Calculated properties

We ran RPBE on 1T-TiLiS2 and found that its calculated energy band gap is 0.00 eV.
When PtRh in #123 is calculated with PET-OMAD-S (machine-learned potential), the Hill shear modulus is 127.1 GPa, the E_Hill is 331.2 GPa, the maximum zone-centre phonon frequency ω_max of the modelled cell is 223.4 cm^-1, the mixing enthalpy (reference states: Pt and Rh, both in space group Fm-3m) is -29.89 meV atom⁻¹, the Poisson's ratio from the Hill-averaged bulk and shear moduli is 0.303 and the polycrystalline longitudinal sound velocity is 5.079 km/s.